First-principles data

Calculations on the point defect In_Fe in Ba₃CaFe₂O₉ (space group P-3m1) (1 in every 4 substituted) with r2SCAN meta-GGA (remark: doubtful: the moment doesn't fit the electron count, so bands are partly filled on this k-mesh) yield a total spin moment per cell of 2.124 Bohr magnetons and a largest atomic spin magnetic moment of 2.428 Bohr magnetons.
With r2SCAN meta-GGA, we obtain for the neutral point defect Liᵢ in vanadium(III) oxyfluoride (space group P4₁2₁2) (24 atoms per supercell) a total spin moment per cell of 17 Bohr magnetons and a largest atomic spin magnetic moment of 1.784 Bohr magnetons.
Calculations on the point defect P_S (site 1 of 3) in HfSnS₃Se (space group Imm2) (1 in every 12 substituted) with HSE06 hybrid DFT (remark: doubtful) yield a total spin moment per cell of 0.000 Bohr magnetons and a largest atomic spin magnetic moment of 0.001 Bohr magnetons.
With DFT (PBEsol), we obtain for the neutral point defect V_Mg in MgAl₂Se₄ (space group I-4) (35 atoms per supercell) a total spin moment per cell of 2 Bohr magnetons and a largest atomic spin magnetic moment of 0.233 Bohr magnetons.
Calculations on the point defect Cd_Sc in ScSH (space group P-6m2) (1 in every 8 substituted) with r2SCAN meta-GGA (remark: doubtful: the moment doesn't fit the electron count, so bands are partly filled on this k-mesh) yield a total spin moment per cell of 0.630 Bohr magnetons and a largest atomic spin magnetic moment of 0.094 Bohr magnetons.
Calculations on a neutral F vacancy (next to 1 Mn and 2 Zn) in MnZnF4 (space group Pnc2) (24-atom cell) with r2SCAN meta-GGA (remark: not the ground state) yield a total spin moment per cell of 19 Bohr magnetons and a largest atomic spin magnetic moment of 4.404 Bohr magnetons.
Calculations on the neutral point defect V_C in Al₄CN₂O (space group I-42m) (40 atoms per supercell) with r2SCAN meta-GGA yield a total spin moment per cell of 2 Bohr magnetons and a largest atomic spin magnetic moment of 0.070 Bohr magnetons.
Calculations on Ti substituting for Cu in CuMoO4-III (space group P-1) (1 in 4) with r2SCAN meta-GGA (remark: not the ground state) yield a total spin moment per cell of 1 Bohr magnetons and a largest atomic spin magnetic moment of 0.342 Bohr magnetons.
Calculations on the neutral point defect V_O (site 3 of 3) in BaCrSeO₆ (space group C2) (27 atoms per supercell) with r2SCAN meta-GGA yield a total spin moment per cell of 4.001 Bohr magnetons and a largest atomic spin magnetic moment of 1.979 Bohr magnetons.
With BEEF-vdW, we obtain for the neutral point defect Liᵢ in sodium lanthanum titanate (space group Pmn2₁) (40 atoms per supercell) (remark: doubtful) a total spin moment per cell of 0.355 Bohr magnetons and a largest atomic spin magnetic moment of 0.057 Bohr magnetons.
Calculations on Cs substituting for Ba in BaCu2O2 (space group I41/amd) (1 in 6) with r2SCAN meta-GGA yield a total spin moment per cell of 0.982 Bohr magnetons and a largest atomic spin magnetic moment of 0.133 Bohr magnetons.
Calculations on the point defect Cr_Sn in kesterite CZTSe (12.5% Cr-doped) with DFT (PBEsol) yield a total spin moment per cell of 1.998 Bohr magnetons and a largest atomic spin magnetic moment of 2.389 Bohr magnetons.
With DFT (PBEsol), we obtain for As substituting for Mn in Mn3Pt (space group Pm-3m) (1 in 24) (remark: doubtful: the cells may be in different spin or electronic states, so their differences needn't come from the stated change) a total spin moment per cell of 12.74 Bohr magnetons.
With DFT-LDA, we obtain for the point defect Cu_Mg in BaMg₂FeH₈ (space group P-3m1) (1 in every 6 substituted) a total spin moment per cell of 1 Bohr magnetons and a largest atomic spin magnetic moment of 0.234 Bohr magnetons.
Calculations on a neutral Cd vacancy (site 2 of 3) in Cd3Zn5S4Se4 (space group P3m1) (48-atom cell) with r2SCAN meta-GGA (remark: doubtful: the moment doesn't fit the electron count, so bands are partly filled on this k-mesh) yield a total spin moment per cell of 0.750 Bohr magnetons and a largest atomic spin magnetic moment of 0.102 Bohr magnetons.
With r2SCAN+D3(BJ), we obtain for Sb substituting for Sn in SrSnS3 (space group R-3) (1 in 6) a total spin moment per cell of 1 Bohr magnetons and a largest atomic spin magnetic moment of 0.160 Bohr magnetons.
Calculations on the point defect Co_Al in RbAlC₂O₆ (space group R-3) (1 in every 4 substituted) with r2SCAN+rVV10 yield a total spin moment per cell of 4 Bohr magnetons and a largest atomic spin magnetic moment of 3.066 Bohr magnetons.
Calculations on the point defect Te_Br (2-fold site) in potassium tribromide (space group R-3m) (1 in every 24 substituted) with r2SCAN meta-GGA yield a total spin moment per cell of 1 Bohr magnetons and a largest atomic spin magnetic moment of 0.512 Bohr magnetons.
Calculations on the neutral point defect V_H in barium nitride hydride (space group R3m) (28 atoms per supercell) with mBEEF yield a total spin moment per cell of 1 Bohr magnetons and a largest atomic spin magnetic moment of 0.021 Bohr magnetons.
Calculations on the point defect As_O (site 1 of 2) in Rh2O3(II)-type alumina (1 in every 24 substituted) with DFT-LDA yield a total spin moment per cell of 1 Bohr magnetons and a largest atomic spin magnetic moment of 0.293 Bohr magnetons.
With DFT (PBEsol), we obtain for Nb substituting for Ge in rutile GeO2 (space group P42/mnm) (1 in 8) a total spin moment per cell of 0.969 Bohr magnetons and a largest atomic spin magnetic moment of 0.461 Bohr magnetons.
With BLYP, we obtain for the point defect Li_W in tetragonal tungsten trioxide (space group P4/ncc) (1 in every 8 substituted) (remark: doubtful: the moment doesn't fit the electron count, so bands are partly filled on this k-mesh) a total spin moment per cell of 2.495 Bohr magnetons and a largest atomic spin magnetic moment of 0.910 Bohr magnetons.
Calculations on the point defect Fe_Pb in β-lead dioxide (1 in every 8 substituted) with GAM yield a total spin moment per cell of 4.004 Bohr magnetons and a largest atomic spin magnetic moment of 3.410 Bohr magnetons.
Calculations on the point defect As_O in Ba₂ZrSnO₆ (space group Fm-3m) (1 in every 24 substituted) with WC yield a total spin moment per cell of 1 Bohr magnetons and a largest atomic spin magnetic moment of 0.505 Bohr magnetons.
Calculations on the point defect N_O (site 1 of 3) in vanadium pentoxide (space group Fdd2) (10% N-doped) with MVS yield a total spin moment per cell of 1 Bohr magnetons and a largest atomic spin magnetic moment of 0.598 Bohr magnetons.
With r2SCAN+D3(BJ)-ATM, we obtain for the point defect Ir_Ta in orthorhombic lanthanum tantalate (1 in every 4 substituted) a total spin moment per cell of 2 Bohr magnetons and a largest atomic spin magnetic moment of 0.905 Bohr magnetons.
With DFT (PBEsol), we obtain for the neutral point defect V_Fr in FrRb₂Ag₃Sb₂ (space group R-3m) (32 atoms per supercell) (remark: doubtful) a total spin moment per cell of 0.970 Bohr magnetons.
With DFT-LDA, we obtain for Zr substituting for In in chalcopyrite AgInS2 (space group I-42d) (25% Zr) (remark: doubtful: the moment doesn't fit the electron count, so bands are partly filled on this k-mesh) a total spin moment per cell of 0.512 Bohr magnetons and a largest atomic spin magnetic moment of 0.324 Bohr magnetons.
With r2SCAN+D3(BJ)-ATM, we obtain for Cd substituting for In (next to 1 P and 3 Sb) in In2Al3P3Sb2 (space group R3m) (1 in 8) (remark: doubtful: the moment doesn't fit the electron count, so bands are partly filled on this k-mesh) a total spin moment per cell of 0.554 Bohr magnetons and a largest atomic spin magnetic moment of 0.077 Bohr magnetons.
Calculations on Nb substituting for Mg in Mg2Si (space group Fm-3m) (6.25% Nb) with DFT-LDA (remark: doubtful) yield a total spin moment per cell of 0.474 Bohr magnetons and a largest atomic spin magnetic moment of 0.098 Bohr magnetons.
With DFT (PBEsol), we obtain for the point defect Ru_Bi in bismuth oxyselenide (space group I4/mmm) (6.25% Ru-doped) a total spin moment per cell of 3 Bohr magnetons and a largest atomic spin magnetic moment of 1.935 Bohr magnetons.
With TPSS, we obtain for the point defect Bi_Be in zinc-blende beryllium sulfide (1 in every 16 substituted) (remark: doubtful: the moment doesn't fit the electron count, so bands are partly filled on this k-mesh) a total spin moment per cell of 0.785 Bohr magnetons and a largest atomic spin magnetic moment of 0.217 Bohr magnetons.